When an O atom (bonded to 4 In; 3.57 Å from the defect) at an O vacancy (charge +2; the missing O was bonded to 3 In; nearest metals In at 2.2 Å, In at 2.4 Å, In at 2.7 Å, Zn at 2.9 Å and In at 3.4 Å) in amorphous In-Zn-O with In:Zn = 5:1 is calculated with LAK on r²SCAN geometries (remark: such values missed their lab check; a learned potential made the glass), the oxygen-17 quadrupolar coupling C_Q is 2.23 MHz.
When a Nb dopant on a Si site in beta-silicon nitride is calculated with r2SCAN meta-GGA, the closest niobium–nitrogen distance, charge state -3 is 1.78 angstrom and the off-centre displacement of the Nb atom at charge -3 is 0.84 angstrom.
We ran HSE06 hybrid DFT on a vanadium dopant on a Ga site in β-gallium oxide (charge 0, spin 1, on the Ga site with 6 O at a mean 2.00 Å, about Cs symmetry, nucleus: V with 6 O at 1.95 to 2.09 Å, part of the defect and with the most spin) and found that its N↑ − N↓ in the atom's Voronoi cell is 1.859 electrons, its local s-channel spin population (PAW-sphere projection) is 0.011 electrons, its p-orbital spin population in the atom's PAW sphere is 0.014 electrons and its Nd↑ − Nd↓ in the atom's PAW sphere is 1.830 electrons.
When a random distribution of In on the Si sublattice of cubic cobalt disilicide (Fm-3m, cubic) (18% of Si sites, equivalent to 12.1 per 100 total lattice sites, no thermal vibrations, isotropic average) is calculated with PBEsol + Kubo-Greenwood, the ρ0 is 77.2 μΩ cm and the residual electrical resistivity normalized by defect concentration is 6.4 μΩ cm per % of sites.
We ran PBE0-D3(BJ)//ωB97X-D3(BJ) on the gas-phase dissociative ionization e⁻ + SiF3(hmds) → SiF2(hmds) + F⁺ + 2 e⁻ (hmds: bis(trimethylsilyl)amido) (remark: not checked against measurements) and found that its thermodynamic threshold (T = 0 K) is 24.20 eV.
We ran optB86b-vdW on r²SCAN geometries on Co_{i} diffusion in cubic nickel disilicide (Fm-3m, cubic) (remark: not checked against measurements) and found that its 3D migration barrier is 2.63 eV, its dissolution energy of Co at the rate-limiting saddle point (reference: bulk cobalt) is 2.78 eV, its energy of the true interstitial relative to the lowest-energy configuration, in which it occupies a host site is 0.47 eV and its activation energy for migration as a true interstitial, with no stop on a host atom's site is 5.16 eV.
When the reaction SiH3* → SiH2* + H* (decomposition of an adsorbed fragment; the group's H moves to a surface As atom that is three or more bonds from its site, and its Si atom bonds to a surface Ga atom that is two bonds from its site) at a threefold atom at the trench's edge and the dimer atom that it bears (Ga-SiH3 and As-H) on otherwise clean GaAs(001)-β2(2×4) (2.55 nm² cell) is calculated with r²SCAN+rVV10, the r(H-As), bond formed, in the product geometry is 1.51 angstrom and the r(Si-Ga), bond formed, in the product geometry is 2.49 angstrom.
We ran PBEsol on rescaled r²SCAN geometries on an unsupported (111) film with a thickness of 1.24 nm, made of orthorhombic titanium disilicide (Fddd, orthorhombic) (shortest axis a, longest axis c, slab of 20 atomic planes terminated by Si on both sides, cut 0.28 Å above the next Si plane, top face carrying an ordered F layer at 4.4 atoms nm⁻²) and found that its DOS(EF) normalised by the number of atoms in the conductor is 0.513 states/(eV atom).
We ran HSE06 ΔSCF on r²SCAN+rVV10 geometries on a C atom (in C4H10Al; bonded to 2 H, C and Al, and to Hf of the surface) of reacted AlEt3 (split into C4H10Al (on Hf and O) and C2H5 (on Hf)) on clean (001)-oriented monoclinic HfO2 surface (areal coverage of 0.95 per square nanometer) (remark: not checked against measurements; the surface is metastable, as it has a lower form; other products may be lower) and found that its C 1s binding energy shift relative to C bonded to 2 H, C and Al in gas-phase triethylaluminum is -0.49 eV.
When subsurface N interstitial in Rh(100) (weakest-bound of 6 N_ads per cell (10.4 nm⁻²) taken to its lowest-energy site with depth between 2.15 and 4.3 Å, the rest remaining N_ads) is calculated with rev-vdW-DF2, the wavenumber ν̃ of the lowest of three localised nitrogen vibrations in a static lattice is 464 cm⁻¹, the N vibrational frequency (second highest of three modes, frozen lattice) is 521 cm⁻¹ and the highest of the three vibrational frequencies of N (host atoms fixed) is 553 cm⁻¹.
We ran r²SCAN+rVV10 with HSE06 band edges on a B dopant on a Mg site in tetragonal ordered Mg0.5Zn0.5Se (P-4m2, tetragonal) (chemically ordered alloy, growth conditions giving the lowest formation energy, Δμ(B) = -0.15 eV, Δμ(Mg) = -2.62 eV with respect to elemental B and Mg) (remark: not checked against measurements) and found that its charge-state +1 formation energy (EF at the VB maximum) is -0.24 eV, its charge-state -1 formation energy (EF at the VB maximum) is 5.52 eV and its formation energy with the Fermi level at midgap is 1.24 eV.
When HfO2:Al (Pca2₁, 12.5% cation-site substitution, 3.12% of O sites vacant for charge balance) ((111)-oriented film at -2% epitaxial strain, biaxial, one Hf28Al4O62 special quasirandom structure, uniform switching in which polar layers become spacers and vice versa) is calculated with HSE06 on r²SCAN+rVV10 geometries (remark: a more distorted form of the stress-free polar phase is lower), the calculated band gap (at the transition state) is 5.68 eV.
We ran rev-vdW-DF2 on CH3CC* → CH2CC* + H* on the Al-terminated D0₂₃ ZrAl3(110) surface and found that its length of the breaking C-H bond in the transition state is 1.64 angstrom, its magnitude of the imaginary vibrational wavenumber at the saddle point, slab kept rigid is 1132 cm⁻¹, its Q_ads^TS (Bader, net) is -2.85 e and its change in forward activation energy on including zero-point energy is -0.17 eV.
We ran LAK on r²SCAN geometries on an O atom (bonded to 3 In and 1 Zn at 2.05 to 2.18 Å) in amorphous In-Zn-O with In:Zn = 1:2 (defect-free quenched configuration #5) (remark: such values missed their lab check; a learned potential made the glass) and found that its oxygen-17 quadrupolar coupling C_Q is 2.53 MHz.
We ran ωB97X-D3(BJ) on the gas-phase reaction TiF4 + CH3OH → Ti(CH3O)F3 + HF and found that its entropy change of the reaction at 298 K and 1 bar is 1.4 J/(mol K).
We ran HSE06 on r²SCAN+rVV10 geometries on polar orthorhombic (Pca21) ZrO2 with Al on 3.12% of the cation sites and Cl on 1.56% of the anion sites (unstressed, one Zr31AlO63Cl SQS, +P to −P along the lowest unconstrained path located, 32 f.u. switched) (remark: not checked against measurements) and found that its energy barrier to polarisation reversal, ΔEb is 32.1 meV per formula unit.
When an Al–Ge defect pair (Al_{Y}–Ge_{Y}) in cubic yttrium oxide (Ia-3, cubic) (most stable geometry for each charge state) is calculated with DD-r²SCAN (remark: not checked against measurements), the V_rel (q = +1, EF = VBM) is -24.1 Å^3, the Ω_rel for q = +1 with EF at the conduction-band minimum is -19.4 Å^3, the (dE_f/dε_∥)_min over orientations, (001) biaxial strain, tension positive, q = +1, EF = E_VBM is 175 meV/%, the largest (most positive) strain derivative of the formation energy among defect orientations, (001) biaxial tension, charge state +1, Fermi level at the valence band maximum is 334 meV/%, the lowest slope of formation energy vs. tensile strain among defect orientations, uniaxial stress along [110], charge +1, Fermi level at the valence band maximum is 32 meV/% and the max. dE_f/dε over orientations (uniaxial stress ∥ [110], tensile ε > 0, q = +1, EF = E_VBM) is 189 meV/%.
When the reaction AlCl3 → AlCl2* + Cl* (dissociative adsorption) on adsorbate-free Co(0001) (lateral cell area of 0.84 nm²) is calculated with rev-vdW-DF2//r²SCAN+rVV10 (remark: r2SCAN+rVV10 missed its lab check on barriers; a barrierless path may exist; a higher saddle may lie on the way; other bonds change too; the saddle covers only a later part of the step; the saddle covers only part of the step; the saddle may be that of another motion), the barrier for the reverse reaction is 0.30 eV.
We ran HSE06 hybrid DFT on a regular Si-O bond near the interface of monoclinic HfO2(001) on amorphous SiO2 (0.6 Å into the amorphous SiO2 from interface 2, total charge 0, reaction: Si-O + H2 → Si-H + H-O) (remark: one path at one site in one model; the bonds that change differ from those named; not checked against measurements) and found that its IS energy referenced to the separated reactants, neutral site and gas-phase H2 is 0.01 eV, its transition-state energy, ETS, with the bare neutral site and H2 in the gas phase as the energy zero is 3.02 eV and its final-state energy on the reaction path, measured from the unreacted neutral site and isolated H2 is 2.04 eV.
We ran r²SCAN ΔSCF on r²SCAN+rVV10 geometries on an O atom (in C3H7AlO; bonded to C and Al) of the adsorbed product of the step O-H* + O-AlMe(OiPr)* → (O)2Al(OiPr)* + CH4 (earlier: AlMe2(OiPr) monomer binds at O-H and loses Me as CH4) on hydroxylated α-Al2O3(0001) surface with 15.3 bridging OH groups per nm² (areal coverage of 0.73 per square nanometer) (remark: not checked against measurements; the product may have lower forms) and found that its O 1s binding energy shift relative to O bonded to C and Al in gas-phase AlMe2(OiPr) is -2.01 eV, its initial-state part of the O 1s shift (relative to O bonded to C and Al in gaseous AlMe2(OiPr)) is -1.36 eV and its final-state (screening) part of the O 1s shift (relative to O bonded to C and Al in gaseous AlMe2(OiPr)) is -0.65 eV.
When HCHO* → CH2* + O* on Ru(0001) precovered with 5.9 C2H5/nm² (lateral cell area: 1.02 nm²) is calculated with rev-vdW-DF2 (remark: this method missed its lab check on clean surfaces' barriers; any barrier to entering the layer is left out), the ETS − E(gas-phase reactant) is 0.09 eV.
When an O atom (neighbours Ga at 1.86 Å (which has 4 O), Zn at 1.99 Å (4 O), Zn at 2.09 Å (4 O), In at 2.18 Å (6 O)) in a-InGaZnO (In:Ga:Zn = 2:1:3) (defect-free quenched configuration #7) is calculated with r2SCAN meta-GGA (remark: not checked against measurements; a learned potential made the glass), the ΔEB(O 1s, initial state) with respect to the pristine-film O average is 0.78 eV.
When H diffusion along the Σ3 (110) twist grain boundary in bcc Mo is calculated with r2SCAN meta-GGA (remark: this method missed its lab check), the energy change on segregation from the lowest-energy site in bulk Mo (negative if energetically favourable) is -0.56 eV.
We ran B2GP-PLYP-D3(BJ)//ωB97X-D3(BJ) on gaseous Ni(OH)(hfac)⁺ (doublet, cation of: (hexafluoroacetylacetonato)(hydroxo)nickel) (remark: a ground state's spin is unsure) and found that its relative electronic energy of the quartet state (doublet = 0) is 0.04 eV.
We ran r²SCAN+rVV10 on one H2 molecule in Si-rich a-SiN:H with 13 at.% H (Si52N56H16 model) (site of lowest insertion energy in one supercell, nearest atom of the unperturbed glass 2.09 Å from its center, tightest contact H–H 2.10 Å) (remark: not checked against measurements; the glass is a bond-switching model) and found that its insertion energy (from the gas phase, negative when bound) is 0.02 eV and its ZPE correction to the solution energy is 0.09 eV.
We ran rev-vdW-DF2 on a parallel bilayer of CdCl2 on SnSe2 sliding from AbC AbC to AbC BcA stacking (sites lettered from the bottom, anions in capitals, strained to a common lattice) (remark: not checked against measurements; sensitive to the choice of valence shells) and found that its interlayer binding energy in AbC AbC stacking is 13.47 meV/Å^2, its sliding barrier starting from the AbC AbC stacking configuration is 15.14 meV per unit cell, its area-normalized sliding barrier from AbC AbC stacking is 1.188 meV/Å^2, its interlayer slip barrier from AbC BcA stacking is 10.92 meV per unit cell and its peak shear stress τ_max, sliding from the AbC AbC stacking is 256 MPa.
We ran r²SCAN on r²SCAN+rVV10 geometries on an N atom (bonded to 3 F, and to Ti of the surface) of intact adsorbed NF3 on bare anatase-phase TiO2 (101) substrate (areal coverage of 0.86 per square nanometer) (remark: at best metastable, as a reacted form is lower) and found that its Q_Bader of N (ground state) is 0.84 e.
When the bimolecular gas-phase exchange TaH3Br2 + SiH4 → TaH4Br + SiH3Br is calculated with r²SCAN-D4//ωB97X-D3(BJ) (remark: not checked against measurements), the molar reaction enthalpy ΔrH at T = 298 K is 127.8 kJ/mol.
When the reaction CoCl2* → CoCl* + Cl* on Al/Co-terminated CoAl(110) precovered with 5.5 C2H5 per nm² (0.91 nm² cell) is calculated with optB88-vdW//rev-vdW-DF2 (remark: the same calculation in rev-vdW-DF2 missed its lab check on clean surfaces' barriers; the program warned about an electronic state; the layer rearranges into a higher form than its reference, and a lower one may exist; the saddle has no imaginary mode on a rigid slab; the search may have missed a lower arrangement of the layer), the reverse activation barrier from the separately adsorbed products is 1.12 eV.
We ran r²SCAN+rVV10//rev-vdW-DF2 on C2H4 on Al/Rh-terminated RhAl(110) with 11.9 preadsorbed Al atoms/nm² (lateral cell area: 1.01 nm²) (remark: the same calculation in rev-vdW-DF2 missed its lab check on clean surfaces) and found that its adsorbate binding energy (negative = attractive) is -1.18 eV and its change in adsorbate binding energy from the clean surface (positive = weakened, negative = strengthened) is 0.09 eV.
When the aqueous cleavage of the Sc-O bond of ScF2(H2O)-OSc(OH)2(H2O) (a cluster model of Sc2O3) by HF (3 further explicit waters, etchant at 1 mol/L, a path on which the metal first binds the new group) is calculated with PBE0-D3(BJ)/SMD//B3LYP-D4 (remark: this method missed its lab check; the metal has fewer neighbors than in many solids, so may react far more easily than its film; the metal may hold too few waters; ωB97M-V's barriers on metals are below measured ones; forms with a further bridge, which can be much lower, were left out), the free energy of activation ΔG_act (25 °C, max. rise from reactants or any prior minimum) is 35.8 kJ/mol and the lg(k/s⁻¹) per bond from Eyring theory at 25 °C and c(etchant) = 1 mol/L is 6.5.
We ran rev-vdW-DF2 on the band of the Zn-C stretch of CH3 bonded to Zn (one mode per cell) at the reacting site after the step Zn(CH3)2(g) + H* → ZnCH3* + CH4(g) (at a surface P atom; with one H on each dimer) on H-terminated In0.5Ga0.5P(001) with 2×2 periodicity (A_cell = 1.3 nm²) (remark: not checked against measurements; the product may have lower forms) and found that its per-cell infrared absorption intensity for light polarized normal to the surface is 14 km/mol.